Compound; Space group; System; Functional; Remark; Result
monoclinic Ba2CdO3; C2/c; lattice parameters set to Ba2ZnO3 values; GGA-PBEsol; -; "average nearest-neighbor distance ⟨dNN⟩ 2.234 angstrom; avg. NN distance at the Cd site (4 neighbors) 2.131 angstrom"
monoclinic ordered Hf0.75Zr0.25Se2; P2/m; -; HSE06@PBE; -; theoretical Eg (direct) 1.155 eV
CuIn2AsS2; I-4m2; -; GGA-PBEsol; "doubtful: differences from other cells or methods may come from unequal k-meshes, smearings or other settings; without LO-TO splitting"; maximum zone-center phonon frequency (no LO-TO splitting) 304 cm^-1
lead(II) oxide (PbO); -; two-dimensional crystal, +1% equibiaxial in-plane strain; GGA-PBE; -; "elastic strain energy 0.907 meV per atom; avg. in-plane σ2D (tension > 0) 0.502 N/m"
B2 NbRu; Pm-3m; -; GGA-PBE; without LO-TO splitting; maximum zone-center phonon frequency (no LO-TO splitting) 120 cm^-1
monoclinic Fe11CuO16; C2; -; PBE+U; -; cell volume per atom 11.3 Å^3/atom
VSeTe; P-3m1; P-3m1 order with 25% unlike pairs; r2SCAN meta-GGA; doubtful: it includes the strain energy of another functional's geometry; energy relative to the P-6m2 ordering with 30% unlike pairs -30.72 meV per atom
orthorhombic Pb3HfTi2O9; Cmmm; -; SevenNet-l3i5+D3(BJ) (machine-learned potential); -; formation enthalpy -2.43 eV per atom